Computed values

Formula, Case, Theory, Remark, Mean separation of the defect's nitrogen atom from 3 neighbouring nitrogen atoms [Å]
β-Si3N4, "N_Si, q = 0, point group C1", HSE06 at r2SCAN's lattice, further local modes may be missing, 1.431
wurtzite GaN, "N_Ga, charge state 0, C_3v symmetry", RPBE at r2SCAN's lattice, the structure may be metastable in r2SCAN; further local modes may be missing; may depend on the cell's size and k-points, 1.542